Calculated properties

1. monoclinic IrRb4O4 [C2/m, No. 12]: DFT (r2SCAN) volume per atom 21.4 Å³ per atom
2. rhombohedral Li7SbO6 [R3, No. 146]: DFT (r2SCAN) Pugh's ratio B/G 1.59, speed of sound (longitudinal) 7.25 km s⁻¹, sound velocity v_T (shear mode) 4.24 km s⁻¹, Debye velocity 4.70 km s⁻¹, T_D 669 K, κ_L,min 2.0 W m-1 K-1
3. ZrGaAl [P-6m2]: DFT (r2SCAN) average imaginary part of the interband relative permittivity (800–2500 nm) 32
4. Y3Pd2Sn3 [P-62m]: DFT (r2SCAN) real permittivity ε′ at 633 nm -3.3, imaginary part of the dielectric constant at a wavelength of 633 nm 16
5. monoclinic Na3Rb2IO6 [C2/m, No. 12]: hybrid DFT (HSE06) calculated bandgap 3.97 eV
6. CaYNi2Ge4 [Amm2]: DFT (r2SCAN) stiffness matrix element C44 43.3 GPa, stiffness matrix element C55 63.1 GPa, stiffness matrix element C66 46.6 GPa
7. orthorhombic SnGa3Ca4 [Pmm2, No. 25]: DFT (r2SCAN) principal EFG component V_zz at the Sn site -7.15 ×10²¹ V/m², quadrupole asymmetry parameter for tin 0.48
8. MgPt2In2 [Pmmn]: DFT (r2SCAN) wavelength of the reflectance dip 420 nm, reflectance at the local minimum of the reflection spectrum 39 %
9. BaMnCuAs2 [I-4m2]: DFT (r2SCAN) E_f -0.80 eV atom⁻¹
10. monoclinic Cu2S2O7 [C2/c, No. 15]: hybrid DFT (HSE06) calculated bandgap 3.77 eV
11. monoclinic NiNb2Se2S4 [C2/m, No. 12]: r²SCAN+rVV10 volume per atom 19.8 Å³ per atom
12. orthorhombic AgRbS [Cmcm, No. 63]: r²SCAN with spin–orbit coupling SOC-induced valence-band spin splitting 0.00 meV, valence-band spin-splitting strength α_v 0.00 eV Å, energy separation of the spin-split conduction bands 0.00 meV, spin-splitting coefficient α for conduction electrons 0.00 eV Å
13. triclinic C8H6BrIN2O3 [P-1, No. 2]: r²SCAN+rVV10 principal EFG component V_zz at the I site 116 ×10²¹ V/m², quadrupole asymmetry parameter for iodine 0.13, magnitude of the I quadrupole coupling constant 1937 MHz, maximum iodine nuclear quadrupole resonance (NQR) frequency 579 MHz, principal EFG component V_zz at the Br site 82.9 ×10²¹ V/m², quadrupole asymmetry parameter for bromine 0.18
14. monoclinic CuNi2Y2 [C2/c, No. 15]: DFT (r2SCAN) bare intraband plasma frequency ħω_p 2.91 eV, minimum unscreened plasma energy over polarizations 2.44 eV, lowest volume plasmon energy E_p 13.00 eV, −ε_1/ε_2 at 633 nm 0.13, solar absorptance α_s (opaque) 39 %, visible light transmittance of a 10 nm film 23 %
15. Cs2PbF5 [Immm]: DFT (r2SCAN) imaginary dielectric function ε_2 (interband only) at 3 eV 0.02, imaginary dielectric function ε_2 (interband only) at 5 eV 1.6
16. cubic InZnCa2 [Fm-3m, No. 225]: DFT (r2SCAN) volume per atom 26.5 Å³ per atom